First-principles data

We ran OFR2 on WSi in P4/nmm and found that its mean density of states in a window of roughly ±0.4 eV centred on E_F is 0.284 states/eV per atom.